Formula  Symmetry  Case  Theory  Remark  Result
sphalerite (zinc sulphide)  -  Si incorporated on the Zn sublattice (Si_{Zn}), optimal growth conditions for doping, Si at 0 eV and Zn at -0.83 eV on a chemical-potential scale where the pure elements are 0  r²SCAN with HSE06 band edges  not checked against measurements  formation energy in the +2 charge state with the Fermi level at the valence band maximum -2.03 eV; formation energy in the +1 charge state with the Fermi level at the valence band maximum 0.39 eV; formation energy in the 0 charge state with the Fermi level at the valence band maximum 2.61 eV; formation energy in the -1 charge state with the Fermi level at the valence band maximum 6.06 eV; formation energy in the -2 charge state with the Fermi level at the valence band maximum 9.69 eV; E_form (E_F at midgap) 1.35 eV
hexagonal germania  -  interstitial Mg diffusion, path: the lowest for long-range travel along one line, charge +2  hybrid DFT (HSE06)  a rival form or path lies close; not checked against measurements  lowest principal value of the elastic dipole difference, saddle point minus orientation-averaged ground state (positive = expansive) -2.7 eV; intermediate principal component of the activation elastic dipole, saddle point minus orientation-averaged ground state (positive if it expands the crystal) -0.7 eV; largest principal value of the saddle-point elastic dipole tensor relative to the orientationally averaged ground-state dipole tensor (positive for lattice expansion) 4.9 eV
amorphous In-Ga-Zn oxide (In:Ga:Zn = 2:1:3)  -  In atom (with a share of the trapped electrons; neighbours O at 2.06, 2.18 and 2.19 Å; nearest metal In at 2.74 Å; 4.54 Å from the defect) at interstitial H (charge -1; as a hydroxyl; nearest metals Zn at 2.4 Å, Zn at 2.5 Å, Ga at 2.5 Å, In at 2.8 Å and Ga at 3.0 Å)  DFT (r2SCAN)  not checked against measurements; a learned potential made the glass; metals trap two of the electrons, and in HSE06 such forms are almost never as stable as charge +1; includes a lasting rearrangement of the glass; without the cell's charged background, about 0.2 eV higher per unit of positive charge; with the core hole its sign may differ  initial-state ΔBE(In 1s) vs. the In mean in the defect-free film 0.54 eV; initial-state ΔBE(In 1s) vs. the same atom without the defect -0.20 eV
amorphous 2:1:1 indium-gallium-zinc oxide  -  O atom (neighbours Zn at 1.94 Å (which has 4 O), In at 2.06 Å (2 O), In at 2.10 Å (6 O); 3.34 Å from the defect) at an O vacancy holding one H (charge 0; as H on metal; the missing O was bonded to 1 In, 1 Ga and 1 Zn; nearest metals Ga at 1.7 Å, Zn at 1.9 Å, In at 2.5 Å, In at 3.7 Å and In at 3.9 Å)  HSE06 on r²SCAN geometries  a learned potential made the glass; it may ionize in a larger cell; this form is never the stable one in HSE06  local s spin magnetization inside the PAW sphere 0.007 electrons; p-projected spin density integrated over the atomic PAW sphere 0.057 electrons
4H-silicon carbide  No. 186  Mg-C pair (Mg_{Si}–C_{i}), lowest formation energy configuration for each q  hybrid DFT (HSE06)  not checked against measurements  relaxation volume for q = -2, E_F at the VBM 18.2 Å³; charge-state -2 relaxation volume, Fermi level pinned to the conduction band edge 17.4 Å³; ∂E^f/∂ε_biax, (001) plane, tensile ε > 0, q = -2, E_F = VBM -436 meV/%; strain sensitivity of the defect formation energy under [100] uniaxial tensile stress, signed minimum over orientations (q = -2, Fermi level at VBM) -286 meV/%; formation energy change per unit tensile strain under [100] uniaxial stress, highest value over orientations, q = -2, E_F at the valence band maximum -116 meV/%
HBr on clean ZrN(100)  -  coverage 0.73 per nm², reacted: split into Br (on Zr) and H (on Zr), 1 Br-H bond opened  vdW-DF2  the same calculation in r2SCAN+rVV10 missed its lab check  reactive chemisorption energy, gas-phase reference (negative = exothermic) -2.91 eV
OH-terminated α-cristobalite SiO2(101) with 4.9 OH nm⁻² as single silanols  -  reaction O-W(NtBu)2(NMe2)* + H2 → O-WH(NtBu)2* + HNMe2 (co-reactant's ligand exchange; following O-H* + W(NtBu)2(NMe2)2 → O-W(NtBu)2(NMe2)* + HNMe2; the grafted W is bonded to one O of the surface), 1.63 nm² surface cell  transition-state theory on rev-vdW-DF2//r²SCAN+rVV10  r2SCAN+rVV10 missed its lab check on barriers  log10 reaction rate (s⁻¹ per free site, from the gas, 1 Torr, 100 °C) -14.7; log10 reaction rate (s⁻¹ per free site, from the gas, 1 Torr, 200 °C) -10.9; log10 reaction rate (s⁻¹ per free site, from the gas, 1 Torr, 300 °C) -8.3; log10 reaction rate (s⁻¹ per free site, from the gas, 1 Torr, 400 °C) -6.6
the aqueous cleavage of the Si-N bond of Si(NH2)(OH)2-N(SiH3)2 (a cluster model of silicon nitride) by HF with H3PO4  -  3 further explicit waters, etchant at 1 mol/L, its parts already together, associative path  ωB97M-V/C-PCM//B3LYP-D4  this method missed its lab check; probably overstates the barrier, as another protonated group would leave first; ωB97M-V's Si-N barriers are far below those from measured etch rates  activation free energy at 25 °C (largest rise from the reactants or any earlier minimum) 28.8 kJ/mol; log10 of the per-bond transition state theory rate in s⁻¹ at 25 °C with 1 M preformed etchant complex 7.7
dissociation of adsorbed AlI3 into adsorbed AlI2 and I on Al/Rh-terminated RhAl(110) with 15.8 preadsorbed Al atoms per nm²  -  1.01 nm² surface supercell  harmonic transition-state theory on optB88-vdW//rev-vdW-DF2  the same calculation in rev-vdW-DF2 missed its lab check on clean surfaces' barriers; the surface itself rearranges; may be too fast, as any rise to the separated fragments isn't counted  lg(k_fwd/s⁻¹) at 200 °C 10.7; lg(k_fwd/s⁻¹) at 300 °C 11.0; lg(k_fwd/s⁻¹) at 400 °C 11.2; log10 of the reactive uptake coefficient per gas-surface collision at T = 300 °C 0.0
non-crystalline In-Ga oxide of metal composition In:Ga = 1:2  -  Ga atom (bonded to 4 O at 1.84 to 1.90 Å) (the higher in coupling of 2 such), quenched structure 4, no defects  HSE06 on r²SCAN geometries  such values missed their lab check; a learned potential made the glass  ⁷¹Ga quadrupole coupling constant (C_Q) 17.8 MHz
Si–H bond of the SiGe model cluster SiH2(GeH3)–H oxidized by aqueous CH3C(O)OOH in the presence of HF  -  3 extra waters included explicitly, relative to the preassociated etchant at 1 M, multistep oxidation path  PBE0-D3(BJ)/SMD//B3LYP-D4  this method missed its lab check; no saddle was found, so a constrained structure stands in for it; in ωB97M-V/SMD it lies below a neighboring minimum, so is no barrier from that side  ΔG_TS1 referenced to the separate reactants (Si–O bond making and H transfer, T = 25 °C) 94.7 kJ/mol
ordered Ga0.75Al0.25P  No. 215  Nb incorporated on the Al sublattice (Nb_{Al}), alloy with ordered site occupancies  DD-RSH-CAM  -  shortest Nb–P separation, defect charge +2 2.39 Å; niobium displacement from the lattice site in the +2 charge state 0.02 Å; shortest Nb–P separation, defect charge +1 2.41 Å; niobium displacement from the lattice site in the +1 charge state 0.02 Å; shortest Nb–P separation, defect charge 0 2.44 Å; niobium displacement from the lattice site in the 0 charge state 0.01 Å
amorphous InGaZnO4 with 6.9 OH groups/nm²  -  C atom (in C6H17N2OZr; bonded to 3 H and N; one of 2 alike) of the adsorbed product of the step O-Zr(NEtMe)3* + H2O → O-Zr(NEtMe)2(OH)* + HNEtMe (earlier: Zr(NEtMe)4 binds at O-H and loses NEtMe as HNEtMe), adsorbed at an areal density of 0.86/nm²  PBEsol ΔSCF on r²SCAN+rVV10 geometries  not checked against measurements; one small patch, and a learned potential made the glass; the surface is metastable, as it has a lower form; the product may have lower forms  C 1s BE shift relative to the average over 4 C atoms with 3 H and one N neighbor in free Zr(NEtMe)4 molecules -0.38 eV
Ag_Ti in TiSi(210) (Si/Ti-terminated, site depth 0.8 Å)  -  b shortest, a longest axis (b < c < a)  rev-vdW-DF2  this method missed its lab check on pure metals  reaction energy ΔE for host + Ag(s) → Ag-substituted host + Ti(s) 2.02 eV; ΔE_seg (this site minus the equivalent site at 5.1 Å depth) -1.23 eV
an extra Ir atom in amorphous SnO2  -  charge -1, mean over cells  r²SCAN+rVV10 on r²SCAN geometries  not checked against measurements; a learned potential made the glass; charge or spin leaves the guest in some cells; a saddle is unconfirmed; a lower path may be missing  E_m for migration 10 Å away from the lowest-energy site 3.93 eV
bare, unpassivated (101) surface of the anatase polymorph of TiO2  -  Ti atom (in C9H21O3Ti; bonded to 3 O, and to 2 O of the surface) of the adsorbed product of the step Ti(OiPr)4 → Ti(OiPr)3* + OiPr*, adsorbed at an areal density of 0.86/nm²  PBEsol ΔSCF on r²SCAN+rVV10 geometries  not checked against measurements; the product may have lower forms; less sure for a transition metal in a compound  core-level Ti 2p3/2 binding-energy shift (relative to Ti bonded to 4 O in gaseous Ti(OiPr)4) 0.94 eV